First-principles data

VNi12CuZn2 (P4/mmm), (221) surface; r²SCAN; ΔE_ads of undissociated N2 at the r²SCAN level -0.64 eV